First-principles data

Formula, Space group, System, Theory, Remark, Formation energy [eV per atom]
orthorhombic AgScOSe, #25, -, MACE-MPA-0 (machine-learned potential), doubtful: it includes the strain energy of another functional's geometry, -1.34
Ga2Se2Te, -, sheet, DFT (PBEsol), -, -0.32
trigonal Ge₅C₇, #156, -, DFT (PBE), -, 0.76
monoclinic ordered In₁.₅Al₀.₅O₃, #8, -, PW91, doubtful: it includes the strain energy of another functional's geometry, -1.84
tetragonal RuNiGeSi, #99, -, LAK, -, -0.17
monoclinic LuInGa₂O₆, #8, -, DFT (PBE), doubtful, -2.15
monoclinic CoPt₅GeSi₅, #6, -, r2SCAN meta-GGA, doubtful: it includes the strain energy of another functional's geometry, -0.52
cubic Ba₂SnPbO₆, #225, -, MACE-MPA-0+D3(BJ) (machine-learned potential), -, -2.19
rhombohedral Li₂Ti₃NbO₈, #166, -, DFT (PBE), -, -2.74
rhombohedral BNbC₂, #160, -, revPBE, doubtful: it includes the strain energy of another functional's geometry, 0.52
tetragonal Ni₂Ag₃Al₃, #99, -, r2SCAN meta-GGA, -, -0.05
CoAgSn8, C222, -, vdW-DF-cx, -, -0.02